First-principles data

cubic AlBa₂SbO₆ in Fm3̄m | HSE | K0 166 GPa
trigonal Ba₃S₂Te in P3̄m1 | PBEsol+D3(BJ) | K0 45 GPa
MgAuIn in F-43m | HISS | K0 71 GPa
hexagonal Al₃Ga₂PdMg₃ in P6̄2m | GGA-PBEsol | K0 75 GPa
Mg2CdZnSe4 in P-42m | SevenNet-0 (machine-learned potential) | K0 48 GPa
rhombohedral ordered Mg₀.₂Zn₀.₈S₀.₆Te₀.₄ in R3m | MACE-MPA-0 (machine-learned potential) | K0 45 GPa
orthorhombic ordered Mg₀.₂₅Cd₀.₇₅Se₀.₂₅Te₀.₇₅ in Amm2 | GGA-PBEsol | K0 42 GPa
marcasite FeS₂, at a pressure of 2 GPa | r²SCAN | K0 166 GPa; vs experiment: FeS2 (marcasite, Pnnm) at ambient pressure: bulk modulus 146.5 GPa (298 K, DAC XRD compression)
cubic SnSrCl₆ in Fm3̄m | SevenNet-0 (machine-learned potential) | K0 19 GPa
trigonal ScNaS₂O₈ in P3̄m1 | LDA | K0 56 GPa
cubic Cu₄TiLi in F4̄3m | HSE | K0 105 GPa
cubic AuMoTi₂ in Fm3̄m | EAM (force field) | K0 147 GPa
cubic Au₄AgZr in F4̄3m | EAM (force field) | K0 136 GPa
rhombohedral Nb₃W₂TiC₃ in R3 | MACE-MPA-0 (machine-learned potential) | K0 236 GPa
Na4Ca4As3P in P-43m | GGA-PBEsol | K0 36 GPa
tetragonal RhTaTi₂ in P4/mmm | HSE | K0 187 GPa